Calculated properties

crystal & space group & case & theory & remark & result \\
\hline
tetragonal Fe4PdAl5 & P4/mmm, No. 123 & - & r²SCAN & doubtful: it includes the strain energy of another functional's geometry & enthalpy of formation -0.31 eV per atom \\
triclinic CuAgCdGeSe2Te2 & P1, No. 1 & +1% [010] uniaxial strain & r²SCAN & - & distance from Ag to its farthest first-shell neighbor 2.767 Å; average transverse strain -0.398 % \\